First-principles data

With HSE06//r2SCAN+rVV10, we obtain for a-InGaZnO$_4$ with surface OH (rearranged structure) after OH → Cl exchange at 5.2 sites/nm² (1.16 nm² surface cell) (remark: a rebuilt layer, which a real surface needn't reach; one patch of a glass that a learned potential made) a valence-band maximum (VBM) of the upper half-slab on the absolute vacuum scale of -8.23 eV and a CBM of the slab's upper half vs. vacuum of -4.91 eV.
With PBEsol ΔSCF on r2SCAN+rVV10 geometries, we obtain for a C atom (in a molecule with no bond to the surface; bonded to 3 C and Hf; one of 2 alike) of intact adsorbed Hf(MeCp)2Me(OMe) on amorphous SiO$_2$ surface at a coverage of 4.1 OH per nm² (surface coverage 0.69 nm⁻²) (remark: not checked against measurements; one small patch, and a learned potential made the glass; the surface is metastable, as it has a lower form) a core-level C 1s binding-energy shift (relative to C bonded to 3 C and Hf in gaseous Hf(MeCp)2Me(OMe)) of 0.24 eV.
Calculations on RuO(C$_2$H$_5$)F$_3$* + H* → RuOF$_3$* + C$_2$H$_6$* on Ru(0001) with rev-vdW-DF2 (remark: this method missed its lab check; only an estimate, as no saddle converged) yield a barrier height from the separately adsorbed reactants of 1.28 eV.
Calculations on a H interstitial paired with La incorporated on the Hf sublattice (H$_{i}$–La$_{Hf}$) in monoclinic HfO$_2$ (total magnetization (μB): 0 for q = 0, 1 for q = -1) with HISS (remark: one charge is never the lowest (negative U)) yield a generalized coordinate change ΔQ, charge states 0/-1 of 2.41 amu^½ Å and a ΔR$_{max}$ between charge states 0 and -1 of 0.17 Å.
With HSE06-D3(BJ)//r2SCAN+rVV10, we obtain for the reaction Si-H* + MoO2Cl2 → Si-(MoO2Cl2·H)* on Si(100)-(2×1):H with one H per dimer atom (1.18 nm² supercell) (remark: not checked against measurements) an energy change of reaction from isolated reactants to adsorbed products of -0.81 eV.
Calculations on Cu on Ti's site in anatase TiO2 (I41/amd) (charge 0, spin 3/2, about C2v symmetry, nucleus: Cu with 6 O at 1.96 to 2.02 Å, part of the defect and with the most spin) with DD-PBE0 on HSE06 geometries (remark: not checked against measurements; a lower, rearranged state exists) yield a ⁶³Cu quadrupole coupling constant C$_Q$ of -8.31 MHz.